DFT results

MoCl5 on Si/Mo(321) at an Si precoverage of 5.4 atoms/nm², A = 1.11 nm² by r2SCAN+rVV10//rev-vdW-DF2 (remark: the same calculation in rev-vdW-DF2 missed its lab check on clean surfaces; an adsorbed state may be short-lived; it may split as it lands) -> adsorption energy (negative if bound) -4.53 eV
Mo(CO)6 on anatase TiO2(101) with a fluorinated surface of 5.2 terminal F and 5.2 bridging F per nm², molecularly adsorbed at 0.86 per nm² by RPBE-D3//r2SCAN+rVV10 (remark: not checked against measurements; the gap nearly closes, so it's sensitive to the cell and method) -> adsorption energy (negative if bound) -0.44 eV
Al(CH3)3 adsorbed on θ-CuAl2(101) (Al/Cu-terminated) by RPBE//rev-vdW-DF2 (remark: the same calculation in rev-vdW-DF2 missed its lab check; some starts fell apart, so it may be short-lived) -> adsorption energy (negative if bound) -0.03 eV, formation energy (against Al(s), CH4(g) and H2(g)) 2.07 eV
clean In0.5Ga0.5As(110) with adsorbed WCl5, molecularly adsorbed at 0.69 per nm² by rev-vdW-DF2//r2SCAN+rVV10 (remark: the same calculation in r2SCAN+rVV10 missed its lab check; the gap nearly closes, so it's sensitive to the cell and method; the alloy is an ordered stand-in) -> adsorption energy (negative if bound) -1.64 eV
ZrCp(NMe2)3 adsorbed on Si(111), with one Cl on each top Si atom, molecularly adsorbed at 0.87 per nm² by r2SCAN+rVV10 (remark: not checked against measurements; the gap nearly closes, so it's sensitive to the cell and method) -> adsorption energy (negative if bound) -0.61 eV
ZnEt2 adsorbed on Cu(100), with half a layer of Cl in fourfold hollows (c(2×2)), molecularly adsorbed at 0.99 per nm² by r2SCAN+rVV10 (remark: not checked against measurements) -> adsorption energy (negative if bound) -0.54 eV
ZrCl4 on the α-Al2O3(1-102) facet, hydroxylated with 4.1 terminal and 4.1 bridging OH per nm², molecularly adsorbed at 0.82 per nm² by RPBE-D3//r2SCAN+rVV10 (remark: not checked against measurements; a bond of the surface opens) -> adsorption energy (negative if bound) -2.65 eV
atomic I adsorbed on Ru(0001) precovered with 2.0 CH2CHCHCH2 per nm², 1.02 nm² cell by RPBE//rev-vdW-DF2 (remark: the same calculation in rev-vdW-DF2 missed its lab check on clean surfaces) -> adsorption energy (negative if bound) -2.90 eV, change in adsorption energy from the clean surface (positive if weaker) 0.08 eV